First-principles data

monoclinic Ti₃ZrHf₂N₆ (No. 12), at p = 9 GPa / r²SCAN+rVV10 / volume: 10.3 Å³ per atom
tetragonal PdCoMn₄Mo₆ (No. 139) / DFT (PBEsol) / volume: 13.3 Å³ per atom
orthorhombic MgZrO₃ (magnesium zirconate) (No. 74) / optPBE-vdW / volume: 12.1 Å³ per atom
monoclinic Sr₃Ra₃SO₅ (No. 8) / DFT (PBEsol) / volume: 21.8 Å³ per atom